[DFT-PBEsol] BaZnOSe [P3m1]: average electron effective mass = 0.18 m0
[DFT-PBEsol] Ba2GaTaO6 [Fm-3m] (remark: doubtful): average electron effective mass = 1.14 m0
[DFT-r2SCAN] B2NP [Pmc2_1] (remark: doubtful): average electron effective mass = 0.28 m0
[HISS+SOC] Ba2Ca2Ag4As3P [Cm] (remark: doubtful): average electron effective mass = 0.56 m0
[DFT-r2SCAN] InAlB2N4 [Pm]: average electron effective mass = 0.37 m0
[DFT-PBEsol] Li2SiTeO6 [R3]: average electron effective mass = 0.65 m0
[mBJ] Li2CdSnTe3Se [Cm] (remark: doubtful): average electron effective mass = 0.33 m0
[DFT-HSE06] Sc2GaAl3P6 [P31m] (remark: doubtful): average electron effective mass = 1.82 m0
[AM05] InAl4SbAs4 [Imm2]: average electron effective mass = 0.11 m0
[DFT-r2SCAN] InGaAl3As5 [Imm2]: average electron effective mass = 0.12 m0
[vdW-DF2] CsKMg2Sb2 [P4mm]: average electron effective mass = 0.11 m0
[r2SCAN+rVV10] PbMnBr2I2 [C2/m] (remark: doubtful): average electron effective mass = 1.29 m0
[DFT-r2SCAN] NaSrP [P-62m]: average electron effective mass = 0.27 m0
[rev-vdW-DF2] SnZnS2 [R3m]: average electron effective mass = 0.47 m0
[DFT-HSE06] CaPbCdO2Cl2 [Cm]: average electron effective mass = 0.84 m0
[TASK] ZrSn2C3 [Imm2]: average electron effective mass = 0.33 m0